## Rh3Zr2Y2 (R-3m)
DFT (PBEsol) results
formation energy per atom: -0.71 eV atom⁻¹

## Cs2SbF6 (Fm-3m)
AM05 results
remark: doubtful: it includes the strain energy of another functional's geometry
formation energy per atom: -2.51 eV atom⁻¹

## AgAuGe4P4 (P2/c)
r2SCAN meta-GGA results
remark: doubtful: it includes the strain energy of another functional's geometry
formation energy per atom: 0.19 eV atom⁻¹

## Pb4SrSe4S (Immm)
DFT (PBEsol) results
formation energy per atom: -0.84 eV atom⁻¹

## BaCaSn2O6 (R32)
DFT (PBEsol) results
formation energy per atom: -2.31 eV atom⁻¹

## Pb4Si7C (P3m1)
vdW-DF results
remark: doubtful: it includes the strain energy of another functional's geometry
formation energy per atom: 0.72 eV atom⁻¹

## InScTe3 (Cmc2_1)
rev-vdW-DF2 results
formation energy per atom: -0.73 eV atom⁻¹

## Rb2CsPO4 (I-42m)
vdW-DF-cx results
formation energy per atom: -2.26 eV atom⁻¹

## Rh4RuSi5 (Cmmm)
PET-OMat-S (machine-learned potential) results
formation energy per atom: -0.54 eV atom⁻¹

## MgZnZr2P4O16 (C2/m)
HSE06 hybrid DFT results
remark: doubtful: it includes the strain energy of another functional's geometry
formation energy per atom: -2.74 eV atom⁻¹

## CaLa3Pt2Si2 (P1)
SevenNet-l3i5 (machine-learned potential) results
formation energy per atom: -0.93 eV atom⁻¹

## GaCd2LiSe3S (P1)
HSE06 hybrid DFT results
formation energy per atom: -0.88 eV atom⁻¹

## ZrHf2Ge2 (P4/mbm)
r²SCAN+SOC results
formation energy per atom: -0.79 eV atom⁻¹

## Ge2TiSiO8 (Pmmm)
r2SCAN meta-GGA results
formation energy per atom: -2.46 eV atom⁻¹

## LiSeO4 (P-1)
MACE-MPA-0+D3(BJ) (machine-learned potential) results
formation energy per atom: -1.13 eV atom⁻¹

## Ga2AuTa (P4/mmm)
MS2 results
formation energy per atom: -0.22 eV atom⁻¹